Calculated properties

Formula  Case  Functional  Remark  Quadrupole coupling C_Q of ⁷¹Ga [MHz]
indium gallium oxide (amorphous, 1 In per 2 Ga)  Ga atom (bonded to 4 O at 1.81 to 1.92 Å) (the higher in coupling of 2 such), quenched, defect-free, sample ID 6  r²SCAN with semicore states  such values missed their lab check; a learned potential made the glass  21.6